Calculated properties

- NH$_{2}$NH* fragmentation step giving NH$_{2}$* + NH* on an Mo(321) slab: r2SCAN+rVV10//rev-vdW-DF2 (remark: the same calculation in rev-vdW-DF2 missed its lab check) transition-state energy relative to the adsorbed reactant 0.58 eV
- reaction Ru(tmm)(CO)3* → Ru(CH2C(CH)CH2)(CO)3* + H* on Ru(0001) precovered with 3.1 tmm per nm², 1.59 nm² cell, tmm: trimethylenemethane: r2SCAN+rVV10//rev-vdW-DF2 (remark: the same calculation in rev-vdW-DF2 missed its lab check on clean surfaces' barriers) transition-state energy relative to the adsorbed reactant 0.75 eV, E$_{a}$,app (from the gas-phase reactant) 0.18 eV